BaAu$_2$O$_4$ in I4$_1$/a | r²SCAN | K$_0$ 104 GPa